Computed values

r2SCAN ΔSCF on r2SCAN+rVV10 geometries gives a surface Si atom (bonded to 3 Si, and to N of the adsorbate; 0.2 Å below the adsorbate-free surface's top heavy atom) beside the adsorbed product of the step HfCp(NMe2)3 → Hf(C5H5)(NMe2)2* + NMe2* on clean Si(100)-p(2×2) with buckled dimers (adsorbed at a surface density of 0.85 × 10¹⁴ per cm²) (remark: its lab check passed, but had no case like this; the product may have lower forms) a core-level Si 2p3/2 binding energy (from the vacuum level of the adsorbate-free surface, calibrated to one measured line) of 104.51 eV, a core-level Si 2p3/2 binding-energy shift (relative to the substrate's own line) of 0.26 eV, an initial-state part of the Si 2p3/2 shift (relative to the substrate's own line) of 0.07 eV and a final-state (screening) part of the Si 2p3/2 shift (relative to the substrate's own line) of 0.19 eV.